First-principles data

Formula	Symmetry	System	Functional	Electronic DOS in a window of about ±0.2 eV centered on the Fermi energy [states/eV per atom]
TiSnTaS6	P3m1	+0.5% uniaxial strain along [11-20]	N12	0.325